Calculated properties

| Formula | Symmetry | Theory | Remark | Orientationally averaged effective hole mass (harmonic average) [m_0] |
|---|---|---|---|---|
| Hg1 S6 Te2 Zn7 | P3m1, No. 156 | EV93 | - | 0.336 |
| Rb2HfBr6 | I4/m | LDA | doubtful | 1.011 |
| Be1 S2 Zn1 | Cm, No. 8 | SG4 | - | 0.472 |
| K3 O4 Pd2 Rb1 | Cm, No. 8 | PBEsol | doubtful | 1.889 |